| crystal | space group | functional | result |
|---|---|---|---|
| Nb5Ge3B | P63/mcm | r2SCAN meta-GGA | bulk modulus 199 GPa |
| Al4Zn2Ba3 | C2/m | r2SCAN meta-GGA | enthalpy of formation -0.25 eV atom⁻¹ |
| TiFeKS3 | Cmcm | r2SCAN meta-GGA | effective mass of electrons 1.50 m_e |
| Ga2ZnAuCu5 | Cmc21 | r2SCAN meta-GGA | nearest-neighbour spacing d(Cu–Cu) 2.48 angstrom; Cu–Ga nearest-neighbor distance 2.48 angstrom; Cu–Zn nearest-neighbor distance 2.50 angstrom; Au–Ga nearest-neighbor distance 2.57 angstrom |
| Al2Y6CO | Fm-3m | r2SCAN meta-GGA | orbital-resolved DOS at EF for Y 4d (eV⁻¹ per Y atom) 0.64; orbital-resolved DOS at EF for Al 3p (eV⁻¹ per Al atom) 0.015; orbital-resolved DOS at EF for C 2p (eV⁻¹ per C atom) 0.031; orbital-resolved DOS at EF for O 2p (eV⁻¹ per O atom) 0.023 |
| CrIr2Ge | I4/mmm | r2SCAN meta-GGA | theoretical electronic band gap Eg with SOC included 0.00 eV |
| MnCs4S4 | P42/nmc | r2SCAN+rVV10 | theoretical minimum vertical gap between the valence and conduction bands 0.20 eV |
| BaMg4Sn2 | P42/mnm | r2SCAN meta-GGA | average Bader volume of Ba 29.5 Å3; average Bader volume of Mg 12.6 Å3; average Bader volume of Sn 56.7 Å3 |
| TlIn2I3 | P21/m | r2SCAN+rVV10 | 6s orbital population per Tl atom (occupied states) 1.9; band center ε_6s − E_VBM of occupied Tl states -4.59 eV; 6p orbital population per Tl atom (occupied states) 1.1; 5s orbital population per In atom (occupied states) 1.8; band center ε_5s − E_VBM of occupied In states -2.94 eV; 5p orbital population per In atom (occupied states) 1.1 |
| C21H14IN | P-1 | r2SCAN+rVV10 | average Bader volume of C 10.8 Å3; average Bader volume of H 6.4 Å3; average Bader volume of N 22.2 Å3; average Bader volume of I 46.3 Å3 |
| ZrWAl6 | P4/mmm | r2SCAN meta-GGA | elastic stiffness constant C11 225 GPa; elastic stiffness constant C12 121 GPa; elastic stiffness constant C13 56.4 GPa; elastic stiffness constant C33 272 GPa; elastic stiffness constant C44 110 GPa; elastic stiffness constant C66 144 GPa |
| Ag3TeS | R-3 | r2SCAN meta-GGA | theoretical electronic band gap Eg with SOC included 0.00 eV |